DFT results

At the DD-PBE0 on HSE06 geometries level, a Zn-for-Al substitution adjacent to a S-for-N substitution (Zn(Al)–S(N)) in wurtzite aluminium nitride [P6_3mc, #186] (charge +1, spin 1/2, about Cs symmetry, nucleus: S with 3 Al at 2.19 to 2.27 Å and 1 Zn at 2.23 Å, part of the defect, 3.22 Å from the atom with the most spin) (remark: the isotropic part lacks core polarization) shows an isotropic ³³S hyperfine constant of 2.72 MHz and a ³³S anisotropic hf interaction constant b (A_parallel = a_iso + 2b) of 5.52 MHz.